First-principles data

* Pca2₁ HfO2 with Gd on 6.25% and Ta on 6.25% of the cation sites, zero external stress, single Hf28Gd2Ta2O64 SQS cell, lowest-lying free (unconstrained) switching path found, 32-f.u. cell: r2SCAN+rVV10 (remark: 4f levels left out) transition-state cell volume normalised by the number of cation sites 33.16 Å^3, calculated E_gap (at the transition state) 4.2 eV
* non-polar orthorhombic (Pbcn) HfO2 with N on 3.12% of the anion sites and compensating vacancies on 1.56% of the O sites, unstrained Hf32O61N2 supercell: r2SCAN+rVV10 cell volume normalised by the number of cation sites 36.45 Å^3
* P42/nmc-phase Hf0.5Zr0.5O2 with 3.12% Ge cation substitution and uncompensated vacancies on 1.56% of the O sites, 0 GPa, Zr16Hf15GeO63 quasirandom supercell, single configuration: r2SCAN+rVV10 (remark: the tetragonal cell is distorted, and is tetragonal only on average; the atoms moved further after the cell was relaxed, which leaves some stress) cell volume normalised by the number of cation sites 33.25 Å^3
* ZrO2:Er (Pca2₁, 6.25% cation-site substitution, 1.56% of O sites vacant for charge balance), (001) film, biaxial strain ε = 0%, one quasi-random cation arrangement in a Zr30Er2O63 cell: r2SCAN+rVV10 cell volume normalised by the number of cation sites 34.22 Å^3, mean anion polar displacement (fluorite reference) 0.270 angstrom, mean of the two in-plane normal stresses (positive in tension) 0.0 GPa
* Ca/V co-doped rocksalt AlN with 25% Ca and 12.5% V on the cation sites, 0 GPa, Al30Ca12V6N48 quasirandom supercell, single configuration: r2SCAN+rVV10 cell volume normalised by the number of cation sites 20.62 Å^3
* polar orthorhombic (Pca21) Hf0.5Zr0.5O2 with Mg on 3.12% of the cation sites and compensating vacancies on 1.56% of the O sites, (111) film at +1% biaxial strain, one quasi-random Zr16Hf15MgO63 cell, uniform polarization reversal with oxygen crossing the cation planes, through Pbcm: r2SCAN+rVV10 transition-state cell volume normalised by the number of cation sites 33.37 Å^3, calculated E_gap (at the transition state) 4.0 eV
* polar orthorhombic (Pca21) Hf0.5Zr0.5O2 with Ti on 6.25% of the cation sites, (111) film at +3% biaxial strain, one quasi-random Hf15Zr15Ti2O64 cell, uniform polarization reversal through the tetragonal structure: r2SCAN+rVV10 transition-state cell volume normalised by the number of cation sites 34.15 Å^3, calculated E_gap (at the transition state) 3.5 eV
* GaN:Ca,Zr (4.17 and 4.17 cat%, respectively), layered hexagonal structure with the layers fixed flat, 0 GPa, Ga44Ca2Zr2N48 quasirandom supercell, single configuration: r2SCAN+rVV10 cell volume normalised by the number of cation sites 22.81 Å^3, c/a lattice parameter ratio 1.399
* Hf0.5Zr0.5O2:Ga (Pca2₁, 6.25% cation-site substitution, 1.56% of O sites vacant for charge balance), zero external stress, single Hf15Zr15Ga2O63 SQS cell, lowest-lying free (unconstrained) switching path found, 32-f.u. cell: r2SCAN+rVV10 transition-state cell volume normalised by the number of cation sites 33.48 Å^3, calculated E_gap (at the transition state) 4.1 eV
* polar orthorhombic (Pca21) ZrO2 with Al on 6.25% of the cation sites and compensating vacancies on 1.56% of the O sites, (111) film at 0% biaxial strain, one quasi-random Zr30Al2O63 cell, uniform polarization reversal with the polar and spacer layers swapping roles: r2SCAN+rVV10 transition-state cell volume normalised by the number of cation sites 33.79 Å^3, calculated E_gap (at the transition state) 4.1 eV
* polar orthorhombic (Pca21) Hf0.5Zr0.5O2 with Gd on 6.25% of the cation sites and compensating vacancies on 1.56% of the O sites, (111) film at -3% biaxial strain, one quasi-random Hf15Zr15Gd2O63 cell, uniform polarization reversal with the polar and spacer layers swapping roles: r2SCAN+rVV10 (remark: 4f levels left out) transition-state cell volume normalised by the number of cation sites 33.19 Å^3, calculated E_gap (at the transition state) 4.0 eV
* ZrO2:Gd (Pca2₁, 6.25% cation-site substitution, 1.56% of O sites vacant for charge balance), (111) film, biaxial strain ε = 0%, one quasi-random cation arrangement in a Zr30Gd2O63 cell: r2SCAN+rVV10 cell volume normalised by the number of cation sites 34.45 Å^3, mean anion polar displacement (fluorite reference) 0.259 angstrom, mean of the two in-plane normal stresses (positive in tension) 0.5 GPa
* rock salt GaN with Yb on 16.7% of the cation sites, stress-free, one quasi-random Ga40Yb8N48 cell: r2SCAN+rVV10 cell volume normalised by the number of cation sites 20.34 Å^3
* wurtzite Al0.67Sc0.33N with 16.7% La on the cation sublattice, (0001) film, +3% biaxial strain, Al24Sc16La8N48 SQS cell, homogeneous polarization switching via the h-BN-like structure: r2SCAN+rVV10 transition-state cell volume normalised by the number of cation sites 25.04 Å^3, (c/a)_TS 1.327, calculated E_gap (at the transition state) 1.4 eV
* monoclinic (P21/c) ZrO2 with Si on 6.25% of the cation sites, clamped to the polar phase's (111) plane at -2% biaxial strain, in its own lowest orientation, one quasi-random Zr30Si2O64 cell: r2SCAN+rVV10 (remark: the monoclinic phase is strongly distorted) cell volume normalised by the number of cation sites 34.81 Å^3, mean of the two in-plane normal stresses (positive in tension) -1.6 GPa
* wurtzite AlN with 20.8% Sc on the cation sublattice, zero stress, one Al38Sc10N48 SQS supercell, coherent switching path through the planar layered-hexagonal structure: r2SCAN+rVV10 transition-state cell volume normalised by the number of cation sites 21.08 Å^3, (c/a)_TS 1.294, calculated E_gap (at the transition state) 2.5 eV
* rock salt Al0.67Sc0.33N with Ga on 50% of the cation sites, stress-free, one quasi-random Ga24Sc16Al8N48 cell: r2SCAN+rVV10 cell volume normalised by the number of cation sites 19.74 Å^3
* HfO2:Y (Pca2₁, 6.25% cation-site substitution, 1.56% of O sites vacant for charge balance), (111) film, biaxial strain ε = +2%, one quasi-random cation arrangement in a Hf30Y2O63 cell: r2SCAN+rVV10 cell volume normalised by the number of cation sites 34.24 Å^3, mean anion polar displacement (fluorite reference) 0.249 angstrom, mean of the two in-plane normal stresses (positive in tension) 6.6 GPa
* Mg and Ta co-doped wurtzite AlN (33.3% and 16.7% of cation sites, respectively), 0 GPa, Al24Mg16Ta8N48 quasirandom supercell, single configuration: r2SCAN+rVV10 cell volume normalised by the number of cation sites 23.22 Å^3, c/a lattice parameter ratio 1.523, u_avg (wurtzite internal parameter) 0.3950
* ZrO2:Mg (Pca2₁, 3.12% cation-site substitution, 1.56% of O sites vacant for charge balance), (001)-oriented film at -1% epitaxial strain, biaxial, one Zr31MgO63 special quasirandom structure, uniform switching through the Pbcm phase, oxygen ions passing through the cation planes: r2SCAN+rVV10 transition-state cell volume normalised by the number of cation sites 32.91 Å^3, calculated E_gap (at the transition state) 3.9 eV
* layered hexagonal (held flat) Ga0.75Sc0.25N with compensating vacancies on 4.17% of the cation sites and compensating vacancies on 4.17% of the N sites, 0 GPa, Ga34Sc12N46 quasirandom supercell, single configuration: r2SCAN+rVV10 cell volume normalised by the number of cation sites 22.84 Å^3, c/a lattice parameter ratio 1.336
* antipolar Pbca ZrO2 co-doped with 6.25% Y and 6.25% Sc on the cation sublattice and charge-compensated by 3.12% vacancies on the O sublattice, 0 GPa, Zr28Y2Sc2O62 quasirandom supercell, single configuration: r2SCAN+rVV10 cell volume normalised by the number of cation sites 33.97 Å^3
* Mg and Ta co-doped wurtzite GaN (16.7% and 8.33% of cation sites, respectively), 0 GPa, Ga36Mg8Ta4N48 quasirandom supercell, single configuration: r2SCAN+rVV10 cell volume normalised by the number of cation sites 23.53 Å^3, c/a lattice parameter ratio 1.610, u_avg (wurtzite internal parameter) 0.3790
* tetragonal ZrO2:Ti (P42/nmc, Ti at 6.25% of cations), on a (001) polar-phase template at -1% epitaxial strain, in its own energetically favored orientation, one Zr30Ti2O64 quasirandom configuration: r2SCAN+rVV10 cell volume normalised by the number of cation sites 33.12 Å^3, mean of the two in-plane normal stresses (positive in tension) -3.8 GPa
* wurtzite AlN with Sc on 33.3% of the cation sites, (0001) film at 0% biaxial strain, one quasi-random Al32Sc16N48 cell, uniform polarization reversal through the layered hexagonal structure: r2SCAN+rVV10 transition-state cell volume normalised by the number of cation sites 20.64 Å^3, (c/a)_TS 1.374, calculated E_gap (at the transition state) 1.7 eV
* antipolar orthorhombic (Pbca) ZrO2 with Te on 12.5% of the cation sites, stress-free, one quasi-random Zr28Te4O64 cell: r2SCAN+rVV10 cell volume normalised by the number of cation sites 34.40 Å^3
* Mg-substituted ZnO in the zinc blende structure, with a Mg cation site fraction of 8.33%, 0 GPa, Zn44Mg4O48 quasirandom supercell, single configuration: r2SCAN+rVV10 cell volume normalised by the number of cation sites 23.39 Å^3
* HfO2 (polar orthorhombic, Pca2_1) co-doped with Gd on 12.5% and Ce on 6.25% of cation sites, with charge-compensating vacancies on 3.12% of the O sublattice, 0 GPa, Hf26Gd4Ce2O62 quasirandom supercell, single configuration: r2SCAN+rVV10 (remark: the polar phase is strongly distorted) cell volume normalised by the number of cation sites 34.36 Å^3, mean anion polar displacement (fluorite reference) 0.160 angstrom
* polar orthorhombic (Pca21) Hf0.5Zr0.5O2 with Sc on 6.25% of the cation sites and compensating vacancies on 1.56% of the O sites, (111) film at +3% biaxial strain, one quasi-random Hf15Zr15Sc2O63 cell: r2SCAN+rVV10 cell volume normalised by the number of cation sites 34.60 Å^3, mean anion polar displacement (fluorite reference) 0.223 angstrom, mean of the two in-plane normal stresses (positive in tension) 8.2 GPa
* Pca2₁ Hf0.5Zr0.5O2 with Y on 12.5% and Ta on 12.5% of the cation sites, fully relaxed at zero stress, one Hf12Zr12Y4Ta4O64 special quasirandom structure, uniform switching path that exchanges the polar and spacer layers: r2SCAN+rVV10 (remark: another path to the same state is lower) transition-state cell volume normalised by the number of cation sites 36.10 Å^3, calculated E_gap (at the transition state) 4.6 eV
* Pca2₁ ZrO2 with Sc on 12.5% and Nb on 12.5% of the cation sites, no applied stress, one quasirandom Zr24Sc4Nb4O64 supercell, single-domain homogeneous reversal by way of the T phase (P4_2/nmc): r2SCAN+rVV10 transition-state cell volume normalised by the number of cation sites 33.56 Å^3, calculated E_gap (at the transition state) 3.6 eV
* wurtzite-structure AlN with an overall cation-site In fraction of 25% and the dopants placed only in every other basal plane, Al36In12N48 cell at zero stress, uniform ferroelectric switching through the h-BN-like structure: r2SCAN+rVV10 transition-state cell volume normalised by the number of cation sites 22.15 Å^3, (c/a)_TS 1.296, calculated E_gap (at the transition state) 2.4 eV